DFT (PBE) gives cadmoselite (cadmium(II) selenide) ((0001) biaxial strain, ε∥ = +1.5%, ε⊥ = 0) a lowest optical phonon at the zone centre (negative if imaginary) of 36.50 cm⁻¹. DFT (PBEsol) predicts that Hf3ZrO8 (Pmm2, orthorhombic) (pressure: 4 GPa) has a lowest optical phonon at the zone centre (negative if imaginary) of 85.31 cm⁻¹. DFT (PBEsol) gives A7 elemental antimony ((0001) biaxial strain, ε∥ = -1.5%, ε⊥ = 0) a lowest optical phonon at the zone centre (negative if imaginary) of 95.69 cm⁻¹. DFT (PBE) predicts that LuYO3 (P3m1, trigonal) has a lowest optical phonon at the zone centre (negative if imaginary) of 117.2 cm⁻¹. optB88-vdW predicts that a 2D form of germanium monoselenide (GeSe) has a lowest optical phonon at the zone centre (negative if imaginary) of 174.4 cm⁻¹. DFT-LDA predicts that YInN2 (P3m1, trigonal) has a lowest optical phonon at the zone centre (negative if imaginary) of 107.4 cm⁻¹. SCAN gives a 2D form of germanium(IV) sulfide (GeS2) (+1.6% in-plane biaxial strain) (remark: doubtful: the result may have an error that comes from the set-up or the analysis) a lowest optical phonon at the zone centre (negative if imaginary) of 181.9 cm⁻¹. r2SCAN+D4 gives Bi2OSCl2 (P-4m2, tetragonal) a lowest optical phonon at the zone centre (negative if imaginary) of -94.94 cm⁻¹. PBE+D3(BJ) predicts that 1T-titanium(IV) selenide ((0001) plane strained biaxially by -0.75%) has a lowest optical phonon at the zone centre (negative if imaginary) of 140.5 cm⁻¹. SevenNet-0 (machine-learned potential) gives TaNbMn4 (F-43m, cubic) a lowest optical phonon at the zone centre (negative if imaginary) of 42.90 cm⁻¹. DFT (PBE) predicts that BC8 germanium (pressure: 4 GPa) has a lowest optical phonon at the zone centre (negative if imaginary) of 68.52 cm⁻¹. DFT (PBE) predicts that NaAs (P4/mmm, tetragonal) has a lowest optical phonon at the zone centre (negative if imaginary) of 125.8 cm⁻¹. DFT (PBEsol) gives YSc2GaN4 (I4/mmm, tetragonal) a lowest optical phonon at the zone centre (negative if imaginary) of -153.2 cm⁻¹. Tersoff (force field) predicts that SiGe (P3m1, trigonal) (uniaxial strain ε = +2.4% along [11-20]) has a lowest optical phonon at the zone centre (negative if imaginary) of 76.92 cm⁻¹. PET-MAD-S 1.6 (machine-learned potential) predicts that WMo2N3 (Cm, monoclinic) has a lowest optical phonon at the zone centre (negative if imaginary) of 102.2 cm⁻¹. DFT (PBEsol) predicts that a sheet of WMoTe4 (+2% biaxial strain in its plane) has a lowest optical phonon at the zone centre (negative if imaginary) of 70.17 cm⁻¹.